Calculated properties

At the revTPSS level, ordered Sn0.4Ge0.6Se0.4S0.6 (Cm, #8) (remark: doubtful: it includes the strain energy of another functional's geometry) shows a ΔEf of -0.34 eV atom⁻¹.